r2SCAN meta-GGA run on an O vacancy with added H near the interface of amorphous HfO2 on amorphous SiO2, 2.0 Å into the amorphous HfO2 from interface 1 (remark: one site in one model; the glass itself may hold the carrier; includes a wider rearrangement of the stack; the same calculation in HSE06 missed its lab check) finished: Et − Ev (+1/-1), a-HfO2 = 3.95 eV, Et − Ev (-1/-3), a-HfO2 = 4.14 eV